compound	symmetry	functional	remark	Fermi surface area (both spin channels included) [Å⁻²]	mean Fermi velocity vF [×10⁵ m/s]	N(EF) [states/(eV atom)]
MoPt2-type WPt2	-	r2SCAN	not checked against measurements	34.5	6.70	0.559
rhombohedral Ni-Au-Sn compound Ni2AuSn4	#166	RPBE	not checked against measurements	23.4	7.81	0.439